We ran PBEsol on HSE06 geometries on the (V_Al–N_O) defect complex in theta-Al2O3 (space group C2/m) (charge +3, spin 1/2, on the Al site with 4 O at a mean 1.77 Å and the O site with 3 Al at a mean 1.83 Å, about Cs symmetry, nucleus: O with 4 Al at 1.82 to 2.03 Å, 3.23 Å from the atom with the most spin) and found that its isotropic hyperfine parameter a for ¹⁷O is -2.76 MHz, its axial component of the ¹⁷O hyperfine tensor, (A∥ − A_iso)/2 is -1.13 MHz, its nuclear quadrupole coupling constant of ¹⁷O is -0.88 MHz and its site spin magnetisation (Voronoi-cell integration) is 0.005 electrons. We ran DD-PBE0 on HSE06 geometries on the (Sc_Hf–C_O) defect complex in orthorhombic HfO2 (space group Pca2_1) (charge 0, spin 1/2, on the O site with 3 Hf at a mean 2.10 Å, about C1 symmetry, nucleus: O with 1 C at 1.42 Å, 1 Sc at 2.06 Å and 1 Hf at 2.14 Å, 1.42 Å from the atom with the most spin) (remark: this charge is never the stable one; the electron may be partly the host's own) and found that its isotropic hyperfine parameter a for ¹⁷O is -11.9 MHz, its axial component of the ¹⁷O hyperfine tensor, (A∥ − A_iso)/2 is -19.6 MHz, its nuclear quadrupole coupling constant of ¹⁷O is -7.52 MHz and its site spin magnetisation (Voronoi-cell integration) is 0.116 electrons.